DFT results

According to DD-PBE0 on HSE06 geometries, a sulfur–magnesium defect pair (S_O–Mg_Hf) in monoclinic hafnium dioxide in P21/c (charge +1, spin 1/2, on the O site with 3 Hf at a mean 2.08 Å, about C1 symmetry, nucleus: Mg with 6 O at 2.00 to 2.47 Å and 1 S at 2.43 Å, part of the defect, 2.43 Å from the atom with the most spin) (remark: this charge is never the stable one) has a net unpaired spin inside the atomic Voronoi polyhedron of -0.001 electrons.

At the DD-PBE0 on HSE06 geometries level, a tin–calcium defect pair (Sn_Ga–Ca_Ga) in α-gallium(III) nitride (charge +1, spin 1/2, about C1 symmetry, nucleus: Ga with 4 N at 1.93 to 1.95 Å, 4.65 Å from the atom with the most spin) shows a net unpaired spin inside the atomic Voronoi polyhedron of 0.004 electrons.

According to r2SCAN on HSE06 geometries, a silicon–sulfur defect pair (Si_Ge–S_Ge) in germanium-I (at the measured lattice, charge +1, spin 1/2, about Cs symmetry, nucleus: Ge with 4 Ge at 2.44 to 2.45 Å, 6.09 Å from the atom with the most spin) has a net unpaired spin inside the atomic Voronoi polyhedron of 0.025 electrons.

According to PBEsol on HSE06 geometries, a scandium–phosphorus defect pair (Sc_Si–P_C) in 4H-silicon carbide (4H polytype, charge +1, spin 1/2, on the quasi-cubic site of C and the quasi-cubic site of Si, about Cs symmetry, nucleus: Si with 4 C at 1.84 to 1.94 Å, 1.91 Å from the atom with the most spin) has a net unpaired spin inside the atomic Voronoi polyhedron of 0.007 electrons.

At the DD-PBE0 on HSE06 geometries level, Os on Si's site in beta-Si3N4 in P63/m (charge -1, spin 1/2, about Cs symmetry, nucleus: Si with 4 N at 1.68 to 1.76 Å, 2.97 Å from the atom with the most spin, mean of 2 alike) shows a net unpaired spin inside the atomic Voronoi polyhedron of 0.009 electrons.

At the PBEsol on HSE06 geometries level, S on Si's site next to interstitial F in diamond cubic Si in Fd-3m (charge 0, spin 1/2, about Cs symmetry, nucleus: Si with 1 S at 2.31 Å and 3 Si at 2.33 to 2.36 Å, 3.96 Å from the atom with the most spin) (remark: probably depends on the cell's size; sensitive to the k-mesh) shows a net unpaired spin inside the atomic Voronoi polyhedron of 0.048 electrons.

According to DD-PBE0 on HSE06 geometries, Ti on Ga's site in zinc-blende GaP in F-43m (charge 0, spin 1/2, about D2 symmetry, nucleus: P with 4 Ga at 2.36 Å, 5.96 Å from the atom with the most spin, mean of 4 alike) has a net unpaired spin inside the atomic Voronoi polyhedron of -0.002 electrons.

At the PBEsol on HSE06 geometries level, Ga on Hf's site next to N on O's site in HfZrO4 in Pc (polar orthorhombic phase, Hf and Zr in alternate (001) planes, charge -1, spin 1/2, on the O site with 2 Hf and 1 Zr at a mean 2.11 Å, about C1 symmetry, nucleus: Hf with 6 O at 2.03 to 2.29 Å and 1 N at 2.22 Å, 2.22 Å from the atom with the most spin) (remark: this charge is never the stable one) shows a net unpaired spin inside the atomic Voronoi polyhedron of -0.006 electrons.

According to HSE, Au on Zr's site in monoclinic ZrO2 in P21/c (charge 0, spin 1/2, about C1 symmetry, nucleus: Au with 4 O at 1.94 to 2.01 Å, part of the defect, 3.03 Å from the atom with the most spin) (remark: this charge is never the stable one) has a net unpaired spin inside the atomic Voronoi polyhedron of 0.009 electrons, a p-projected spin magnetization within the atom's PAW sphere of -0.001 electrons and a d-orbital spin population in the atom's PAW sphere of 0.009 electrons.

At the DD-PBE0 on HSE06 geometries level, a manganese atom occupying a tin lattice site (Mn_Sn) in rutile stannic oxide (charge +1, spin 2, about C2v symmetry, nucleus: Sn with 6 O at 2.05 to 2.11 Å, 3.7 Å from the atom with the most spin, mean of 4 alike) shows a net unpaired spin inside the atomic Voronoi polyhedron of 0.001 electrons.

According to PBEsol on HSE06 geometries, a silicon–silver defect pair (Si_Zn–Ag_Zn) in wurtzite zinc(II) oxide in P63mc (charge +2, spin 1/2, about C1 symmetry, nucleus: Si with 4 O at 1.63 to 1.67 Å, part of the defect, 3.59 Å from the atom with the most spin) has a net unpaired spin inside the atomic Voronoi polyhedron of 0.000 electrons.

At the r2SCAN on HSE06 geometries level, an yttrium–boron defect pair (Y_Hf–B_Si) in hafnium orthosilicate (HfSiO4) in I41/amd (charge -1, spin 1/2, about Cs symmetry, nucleus: O with 1 Si at 1.63 Å and 2 Hf at 2.12 to 2.24 Å, 4.56 Å from the atom with the most spin, mean of 2 alike) shows a net unpaired spin inside the atomic Voronoi polyhedron of 0.017 electrons.

According to HSE, a vacancy–boron defect pair (V_As–B_Ga) in zinc-blende gallium(III) arsenide in F-43m (charge 0, spin 1/2, about Cs symmetry, nucleus: Ga with 4 As at 2.45 to 2.49 Å, 3.92 Å from the atom with the most spin, mean of 2 alike) (remark: this charge is never the stable one) has a net unpaired spin inside the atomic Voronoi polyhedron of 0.006 electrons, a Ns↑ − Ns↓ in the atom's PAW sphere of 0.003 electrons and a p-projected spin magnetization within the atom's PAW sphere of 0.003 electrons.

At the r2SCAN on HSE06 geometries level, Ni on Si's site in zinc-blende SiGe in F-43m (an ordered alloy, charge -1, spin 1/2, about Cs symmetry, nucleus: Si with 4 Ge at 2.40 to 2.42 Å, 3.74 Å from the atom with the most spin, mean of 2 alike) (remark: not the lowest state that a search found; not HSE06's ground state) shows a net unpaired spin inside the atomic Voronoi polyhedron of 0.018 electrons.

According to HSE, a zirconium–germanium defect pair (Zr_Al–Ge_Al) in w-aluminum nitride (charge -1, spin 1/2, about Cs symmetry, nucleus: Zr with 4 N at 2.01 to 2.28 Å and 1 Ge at 2.60 Å, part of the defect and with the most spin) has a net unpaired spin inside the atomic Voronoi polyhedron of 0.478 electrons, a Ns↑ − Ns↓ in the atom's PAW sphere of 0.030 electrons, a d-orbital spin population in the atom's PAW sphere of 0.301 electrons and a f-electron spin density integrated over the atomic PAW sphere of 0.001 electrons.

According to PBEsol on HSE06 geometries, Ge on La's site next to Ge on La's site in hexagonal La2O3 in P-3m1 (charge +1, spin 1/2, about C1 symmetry, nucleus: La with 7 O at 2.34 to 2.76 Å, 3.44 Å from the atom with the most spin, mean of 2 alike) (remark: this charge is never the stable one) has a net unpaired spin inside the atomic Voronoi polyhedron of 0.005 electrons.